Computed values

Task: estimate the DFT-r2SCAN result for monoclinic Mn₂AgAu₆ [C2/m, #12].
Answer: volume 17.0 Å³/atom

Task: estimate the DFT-r2SCAN result for Y2AgZn3Al4 [P-4m2].
Answer: interband ε2 (0.5 eV) 45, interband ε2 (0.75 eV) 29, interband ε2 (1 eV) 27, interband ε2 (1.25 eV) 21, interband ε2 (1.5 eV) 25 and interband ε2 (2 eV) 22

Task: estimate the DFT-r2SCAN result for MoPd2Ag [P4/mmm].
Answer: reflectance (450 nm) 61 %, reflectance (550 nm) 58 %, reflectance (633 nm) 59 % and reflectance (650 nm) 58 %

Q: What does DFT-HSE06 give for tetragonal Sr₅PoSe₄ [I4/m, #87]?
A: The calculated least direct gap is 3.03 eV, the calculated band gap with spin-orbit coupling is 2.36 eV and the calculated least direct gap with spin-orbit coupling is 2.59 eV.

Q: What does DFT-r2SCAN give for tetragonal HoCr₄Al₈ [I4/mmm, #139]?
A: The bulk modulus is 98 GPa.

Task: estimate the DFT-r2SCAN result for Sc6AgGa5 [Cmmm].
Answer: mean interband ε2 from 800 to 2500 nm 26

Q: What does r2SCAN+rVV10 give for hexagonal NaYbSe₂ [P6₃/mmc, #194]?
A: The electrons per atom (filled shells, Yb 5d) is 2.0, the electrons per atom (filled shells, Yb 4f) is 13.3, the band centre from the Fermi level (filled shells, Yb 4f) is -1.48 eV, the electrons per atom (filled shells, Se 4p) is 4.8 and the band centre from the Fermi level (filled shells, Se 4p) is -1.79 eV.

Q: What does r2SCAN+rVV10 give for C12H12Cl2N4O4Pd [Cc]?
A: The electrons per atom (filled shells, N 2p) is 2.9, the band centre from the valence band top (filled shells, N 2p) is -6.87 eV, the electrons per atom (filled shells, H 1s) is 0.6, the band centre from the valence band top (filled shells, H 1s) is -6.05 eV, the electrons per atom (filled shells, Cl 3p) is 5.5 and the band centre from the valence band top (filled shells, Cl 3p) is -1.88 eV.

Q: What does DFT-r2SCAN give for orthorhombic HfGa [Cmcm, #63]?
A: The reflectance (450 nm) is 37 %, the reflectance (550 nm) is 44 %, the reflectance (633 nm) is 46 % and the reflectance (650 nm) is 47 %.

Q: What does DFT-r2SCAN give for BaSr4Ca4 [I4/mmm]?
A: The bulk modulus is 13 GPa.

Task: estimate the DFT-r2SCAN result for orthorhombic Al₂TeO₆ [Pnnm, #58].
Answer: hole mass (along c) 1.1 m_e, hole mass (along a) 2.2 m_e and hole mass (along b) 3.7 m_e

Q: What does DFT-r2SCAN give for Ba3InAl2O8 [C2/m]?
A: The effective density of valence states at 300 K is 2.7e+20 per cm³, the distance to the next valence band of its spin is 0.00 eV and the distance to the valence top of the other spin is 0.03 eV.